Task: estimate the r2SCAN meta-GGA result for Sc2Ir2GaAl3 (Cm).
Answer: nearest-neighbour Ir–Al distance 2.49 Å, nearest-neighbour Ir–Ga distance 2.55 Å and nearest-neighbour Sc–Ir distance 2.69 Å

Task: estimate the r2SCAN meta-GGA result for Ti4GeC2Bi (P-6m2, no. 187).
Answer: nearest-neighbour Ti–C distance 2.13 Å, nearest-neighbour Ti–Ge distance 2.75 Å and nearest-neighbour Ti–Bi distance 3.01 Å

Q: What does r2SCAN meta-GGA give for HfPd6Ga (P4/mmm, no. 123)?
A: The nearest-neighbour Pd–Ga distance is 2.77 Å, the Pd–Pd nearest-neighbor distance is 2.78 Å and the nearest-neighbour Hf–Pd distance is 2.79 Å.

Q: What does r2SCAN meta-GGA give for CePa2Pu3P6 (C2/m, no. 12)?
A: The nearest-neighbour Pa–P distance is 2.81 Å, the nearest-neighbour Pu–P distance is 2.82 Å and the nearest-neighbour Ce–P distance is 2.89 Å.

Task: estimate the r2SCAN meta-GGA result for ScZrFe10 (Pmmm, no. 47).
Answer: Fe–Fe nearest-neighbor distance 2.44 Å, nearest-neighbour Sc–Fe distance 2.83 Å and nearest-neighbour Zr–Fe distance 2.84 Å

Task: estimate the r2SCAN meta-GGA result for Sr3Ag2Fe2O5Se2 (I4/mmm).
Answer: nearest-neighbour Fe–O distance 1.86 Å, nearest-neighbour Sr–O distance 2.54 Å and nearest-neighbour Ag–Se distance 2.77 Å

Task: estimate the r²SCAN+rVV10 result for TlIn2PaCl8 (P2/m, no. 10).
Answer: nearest-neighbour Pa–Cl distance 2.53 Å, nearest-neighbour In–Cl distance 2.80 Å and nearest-neighbour Tl–Cl distance 3.18 Å

Q: What does r²SCAN+U give for NiCoP4O12 (C2/c)?
A: The nearest-neighbour P–O distance is 1.47 Å, the nearest-neighbour Ni–O distance is 2.01 Å and the nearest-neighbour Co–O distance is 2.02 Å.

Task: estimate the r2SCAN meta-GGA result for Mn2Fe2Co2GaAl (P-4m2, no. 115).
Answer: nearest-neighbour Co–Ga distance 2.50 Å, nearest-neighbour Fe–Al distance 2.50 Å, nearest-neighbour Mn–Co distance 2.50 Å and nearest-neighbour Mn–Fe distance 2.50 Å

Task: estimate the r2SCAN meta-GGA result for Rh6ZnP4 (P-6m2).
Answer: nearest-neighbour Rh–P distance 2.27 Å and nearest-neighbour Rh–Zn distance 2.78 Å

Task: estimate the r2SCAN meta-GGA result for Cm(CO3)2 (Cc, no. 9).
Answer: nearest-neighbour C–O distance 1.25 Å and Cm–O nearest-neighbor distance 2.38 Å

Task: estimate the r2SCAN meta-GGA result for Ta5Nb6Mo (Cmmm, no. 65).
Answer: nearest-neighbour Nb–Mo distance 2.80 Å and nearest-neighbour Ta–Nb distance 2.82 Å

Q: What does r2SCAN meta-GGA give for Y8PtIn2 (C2/m, no. 12)?
A: The nearest-neighbour Y–Pt distance is 2.87 Å and the nearest-neighbour Y–In distance is 3.13 Å.

Q: What does r2SCAN meta-GGA give for Sc3P2Se (I4/mmm, no. 139)?
A: The nearest-neighbour Sc–P distance is 2.62 Å and the nearest-neighbour Sc–Se distance is 2.68 Å.

Task: estimate the r2SCAN meta-GGA result for Sc6Ir7Al16 (Fm-3m, no. 225).
Answer: nearest-neighbour Ir–Al distance 2.51 Å and nearest-neighbour Sc–Al distance 2.95 Å

Q: What does r²SCAN+rVV10 give for C7H18N2 (Cmc2_1, no. 36)?
A: The nearest-neighbour H–N distance is 1.02 Å and the nearest-neighbour C–H distance is 1.10 Å.

Task: estimate the r²SCAN+rVV10 result for C12H12Cl2N2Pt (C2/c).
Answer: nearest-neighbour H–C distance 1.08 Å, nearest-neighbour N–C distance 1.34 Å, C–C nearest-neighbor distance 1.38 Å, nearest-neighbour N–Pt distance 2.01 Å and nearest-neighbour Pt–Cl distance 2.30 Å

Task: estimate the r²SCAN+rVV10 result for MoSe3SBr (P-1).
Answer: Se–Se nearest-neighbor distance 2.31 Å, nearest-neighbour Se–S distance 2.37 Å, nearest-neighbour Mo–S distance 2.41 Å and nearest-neighbour Se–Br distance 2.67 Å

Task: estimate the r2SCAN meta-GGA result for YO (R-3m).
Answer: nearest-neighbour Y–O distance 2.19 Å

Task: estimate the r2SCAN meta-GGA result for K8Au2OSe (Cmmm, no. 65).
Answer: nearest-neighbour K–O distance 2.55 Å, Au–Au nearest-neighbor distance 2.90 Å and nearest-neighbour K–Se distance 3.16 Å

Q: What does r2SCAN meta-GGA give for TiFeNi6 (P4/mmm, no. 123)?
A: The Ni–Ni nearest-neighbor distance is 2.48 Å, the nearest-neighbour Fe–Ni distance is 2.49 Å and the nearest-neighbour Ti–Ni distance is 2.51 Å.

Task: estimate the r2SCAN meta-GGA result for Mg3Rh2ZnIn3 (P-62m).
Answer: nearest-neighbour Rh–In distance 2.72 Å, nearest-neighbour Zn–In distance 2.80 Å and nearest-neighbour Mg–Rh distance 2.88 Å

Task: estimate the r²SCAN+U result for MnV5(PO4)6 (P1).
Answer: nearest-neighbour P–O distance 1.49 Å, nearest-neighbour V–O distance 1.83 Å and nearest-neighbour Mn–O distance 2.01 Å

Task: estimate the r2SCAN meta-GGA result for Mg5Au3Zn (P6_3/mcm, no. 193).
Answer: nearest-neighbour Mg–Au distance 2.70 Å, Mg–Mg nearest-neighbor distance 2.87 Å and Zn–Zn nearest-neighbor distance 2.87 Å

Task: estimate the r2SCAN meta-GGA result for Mg2Hf3Zr2 (Cmmm, no. 65).
Answer: Hf–Hf nearest-neighbor distance 3.12 Å, Mg–Mg nearest-neighbor distance 3.12 Å and Zr–Zr nearest-neighbor distance 3.12 Å

Q: What does r2SCAN meta-GGA give for Eu3Gd(PO4)4 (Cm, no. 8)?
A: The nearest-neighbour P–O distance is 1.54 Å, the nearest-neighbour Gd–O distance is 2.36 Å and the nearest-neighbour Eu–O distance is 2.37 Å.

Task: estimate the r2SCAN meta-GGA result for CaCuAgGe2 (I-4m2, no. 119).
Answer: Ge–Ge nearest-neighbor distance 2.43 Å, nearest-neighbour Ag–Ge distance 2.55 Å, nearest-neighbour Cu–Ge distance 2.55 Å and nearest-neighbour Ca–Ge distance 3.23 Å

Q: What does r2SCAN meta-GGA give for Y3Sb5O12 (I-43m)?
A: The nearest-neighbour Sb–O distance is 1.96 Å and the nearest-neighbour Y–O distance is 2.24 Å.

Q: What does r²SCAN+rVV10 give for zirconium tungstate (P-3m1, no. 164)?
A: The nearest-neighbour W–O distance is 1.72 Å and the nearest-neighbour Zr–O distance is 2.08 Å.

Task: estimate the r2SCAN meta-GGA result for La6Pb2C (Fm-3m, no. 225).
Answer: nearest-neighbour La–C distance 2.53 Å and nearest-neighbour La–Pb distance 3.65 Å

Task: estimate the r2SCAN meta-GGA result for thallium(I) dihydrogen phosphate (P2_1/c, no. 14).
Answer: nearest-neighbour H–O distance 1.03 Å, nearest-neighbour P–O distance 1.52 Å and nearest-neighbour Tl–O distance 2.82 Å

Q: What does r²SCAN+rVV10 give for C10H8N2Se (P-1, no. 2)?
A: The nearest-neighbour C–H distance is 1.08 Å, the nearest-neighbour C–N distance is 1.33 Å, the C–C nearest-neighbor distance is 1.39 Å and the nearest-neighbour C–Se distance is 1.91 Å.